DFT results

- TaTi2Sb [P4/mmm]: PBEsol calculated bandgap 0.00 eV
- Au2Ag3 [C2/m], (001) surface, 9.1 Å film: HSE06 calculated bandgap 0.00 eV
- NbNiSi [Pnma], (100) surface, 9.3 Å film: BEEF-vdW calculated bandgap 0.00 eV
- Ti5Ru4Al [P4/mmm], (110) surface, 4.3 Å film: HSE06 calculated bandgap 0.00 eV
- PdAg2Y3Si2Ge [Amm2]: LAK calculated bandgap 0.00 eV
- Cu2AgLa8(110) surface [C2/m], 5.0 Å film: r2SCAN calculated bandgap 0.00 eV
- Ti5Nb [Amm2], (010) surface, 9.8 Å film: PBEsol calculated bandgap 0.00 eV
- W2Mo5 [I4/mmm], (001) surface, 11.0 Å film: r²SCAN+SOC calculated bandgap 0.00 eV
- ordered CdS0.5Se0.5 [I-42d]: HISS calculated bandgap 2.16 eV
- Ti2Ge(001) surface [I4/mmm], 21.4 Å film: HSE06 calculated bandgap 0.00 eV
- Ru2CoNi2Al3 [R3m], (11-20) surface, 10.2 Å film: HSE06 calculated bandgap 0.00 eV
- Au2ThSi2(100) surface [I4/mmm], 4.3 Å film: HSE06 calculated bandgap 0.00 eV
- Al3InAsSb3 [Pm]: M06 calculated bandgap 1.24 eV
- Zr3NbC2N2 [P-6m2], (11-20) surface, 7.9 Å film: HISS calculated bandgap 0.00 eV
- Pb3SSeTe [P21/m], (010) surface, 8.7 Å film: PBEsol calculated bandgap 1.03 eV
- Hf5CN4(110) surface [C2/m], 6.0 Å film: r²SCAN+SOC calculated bandgap 0.00 eV
- LaCsTe2(11-20) surface [R-3m], 14.1 Å film: HSEsol calculated bandgap 2.15 eV
- PdMgSr, (100)-oriented film, about 8 Å thick, with Ni for the outermost Pd: PBEsol calculated bandgap 0.00 eV
- HgCd4S2Te2Se [Cm]: HSE06 calculated bandgap 1.07 eV
- AgYBaSe3(110) surface [Cmcm], 12.1 Å film: HSE12s calculated bandgap 2.42 eV
- Nb5S4(101) surface [I4/m], 9.3 Å film: r2SCAN calculated bandgap 0.00 eV
- MgHgZn2Se2S2 [Cm]: PBEsol+D3(BJ) calculated bandgap 0.84 eV
- ordered AlSb0.375P0.625 [C2]: HSE06 calculated bandgap 1.30 eV
- La2H5(110) surface [I4_1/amd], 3.9 Å film: PBEsol calculated bandgap 0.00 eV